Zn2SnPbSb4 in I-4, at 1.5 GPa
functional: DFT-LDA
average DOS within approximately ±0.2 eV of the Fermi level: 0.071 states/eV per atom

tetragonal perovskite PbTiO3
functional: DD-RSH-CAM
theoretical minimum direct band gap: 4.433 eV

Ag2TlPO4 in I-42m, on the lattice of Na2TlPO4
functional: HSE06+BSE
BSE refractive index at 589 nm: 2.213

Cd2InPN4 in Pmn2_1
functional: HSE06 hybrid DFT
remark: doubtful: it includes the strain energy of another functional's geometry
formation energy per atom: -0.1 eV/atom

K2CdGeSe4 in I-4
functional: r²SCAN+SOC
V/N: 31 Å3/atom

Cd4SSeTe2 in Cm
functional: HSEsol
softest optical mode frequency at q = 0 (negative if unstable): 32.55 cm^-1

Ti2VMoN2 in Imm2, -3% uniaxial strain along [001]
functional: HSE06 hybrid DFT
V/N: 12 Å3/atom

monoclinic HfO2, -3.6% uniaxial strain along [100]
functional: PET-MAD-S 1.6 (machine-learned potential)
orientation-averaged phonon thermal conductivity at 300 K: 13.12 W/mK
mean phonon thermal conductivity κph at 300 K, excluding phonon-isotope scattering: 13.18 W/mK
measured: unstrained HfO2 (monoclinic, P21/c): thermal conductivity 1.14 W/(m K)

BaMoF6 in R-3m
functional: WC
V/N: 15 Å3/atom

RbNaGe2H6 in Pm
functional: GGA-PBEsol
V/N: 16 Å3/atom

HfPd2 in I4/mmm
functional: r2SCAN meta-GGA
formation energy per atom: -0.8 eV/atom

LiHfPtGa in F-43m
functional: PET-OMAD-S (machine-learned potential)
V/N: 15 Å3/atom